First-principles data

The vacancy-H pair (V_Zn–H_i) in wurtzite ZnO (total magnetic moment 1 μB for q = 0 and 0 μB for q = -1) was studied in HSE06 (remark: such values missed their lab check), where its effective phonon energy (charge 0, along the 0/-1 configuration coordinate) equals 23 meV, its relaxation energy (charge -1, from the geometry of charge 0) equals 0.87 eV, its Huang Rhys factor (charge -1, from the geometry of charge 0) equals 26, its effective phonon energy (charge -1, along the 0/-1 configuration coordinate) equals 29 meV and its emission width at 0 K (electron capture at charge 0) equals 0.44 eV.
Within HISS, the vacancy-H pair (V_As–H_i) in zinc blende GaAs (total magnetic moment 1 μB for q = -1 and 0 μB for q = -2) (remark: one charge is never the lowest (negative U); the same atoms are lower as another defect; one vibration describes it poorly; such values missed their lab check) is found to have an effective phonon energy (charge -1, along the -1/-2 configuration coordinate) of 11 meV, a Huang Rhys factor (charge -2, from the geometry of charge -1) of 64 and an effective phonon energy (charge -2, along the -1/-2 configuration coordinate) of 13 meV.
Ni at the Ti position in anatase TiO2 in I41/amd (total magnetic moment 1 μB for q = -1 and 2 μB for q = -2) was studied in DD-r2SCAN (remark: such values missed their lab check), where its effective phonon energy (charge -1, along the -1/-2 configuration coordinate) equals 54 meV, its relaxation energy (charge -2, from the geometry of charge -1) equals 1.21 eV, its Huang Rhys factor (charge -2, from the geometry of charge -1) equals 25, its effective phonon energy (charge -2, along the -1/-2 configuration coordinate) equals 43 meV and its emission width at 0 K (electron capture at charge -1) equals 0.62 eV.
Ca at the Y position in cubic Y2O3 (Y site type: 6 × O at mean 2.28 Å, spin polarization 1 μB at q = 0 and 0 μB at q = -1) was studied in r2SCAN (remark: the same atoms are lower as another defect; depends on the cell's size; such values missed their lab check), where its effective phonon energy (charge 0, along the 0/-1 configuration coordinate) equals 34 meV, its relaxation energy (charge -1, from the geometry of charge 0) equals 0.31 eV, its Huang Rhys factor (charge -1, from the geometry of charge 0) equals 4.4, its effective phonon energy (charge -1, along the 0/-1 configuration coordinate) equals 42 meV and its emission width at 0 K (electron capture at charge 0) equals 0.35 eV.
Within DD-r2SCAN, antisite Al on the As sublattice in zinc blende AlAs (total magnetic moment 2 μB for q = +2 and 3 μB for q = +1) (remark: one charge is never the lowest (negative U); such values missed their lab check) is found to have an effective phonon energy (charge +2, along the +2/+1 configuration coordinate) of 14 meV, a relaxation energy (charge +1, from the geometry of charge +2) of 0.82 eV, a Huang Rhys factor (charge +1, from the geometry of charge +2) of 25, an effective phonon energy (charge +1, along the +2/+1 configuration coordinate) of 32 meV and an emission width at 0 K (electron capture at charge +2) of 0.34 eV.
Within HSE06, La at the Hf position in HfZrO4 in Pc (total magnetic moment 3 μB for q = +2 and 2 μB for q = +1) (remark: the same atoms are lower as another defect; the spin is unsure; such values missed their lab check) is found to have an effective phonon energy (charge +2, along the +2/+1 configuration coordinate) of 28 meV, a relaxation energy (charge +1, from the geometry of charge +2) of 1.26 eV, a Huang Rhys factor (charge +1, from the geometry of charge +2) of 35, an effective phonon energy (charge +1, along the +2/+1 configuration coordinate) of 30 meV and an emission width at 0 K (electron capture at charge +2) of 0.55 eV.
Al on Ga's site next to Li on Ga's site in wurtzite GaN in P63mc (net spin 2 μB at charge 0 and 1 μB at charge -1) was studied in r2SCAN (remark: such values missed their lab check), where its effective phonon energy (charge 0, along the 0/-1 configuration coordinate) equals 25 meV, its relaxation energy (charge -1, from the geometry of charge 0) equals 0.27 eV, its Huang Rhys factor (charge -1, from the geometry of charge 0) equals 4.6, its effective phonon energy (charge -1, along the 0/-1 configuration coordinate) equals 40 meV and its emission width at 0 K (electron capture at charge 0) equals 0.30 eV.
Si at the Hf position in ferroelectric orthorhombic HfO2 (total magnetic moment 1 μB for q = +1 and 0 μB for q = 0) was studied in HSE06 (remark: such values missed their lab check), where its effective phonon energy (charge +1, along the +1/0 configuration coordinate) equals 28 meV, its relaxation energy (charge 0, from the geometry of charge +1) equals 1.78 eV, its Huang Rhys factor (charge 0, from the geometry of charge +1) equals 56, its effective phonon energy (charge 0, along the +1/0 configuration coordinate) equals 28 meV and its emission width at 0 K (electron capture at charge +1) equals 0.58 eV.